First-principles data

With HSE06 hybrid DFT, we obtain for As migration along Si²⁺-O-Si⁴⁺ at the Si(001)/SiO₂ interface in charge state +1 (model B, across site 29, Si-O-Si angle 160°) a net energy change on hopping of 0.150 eV.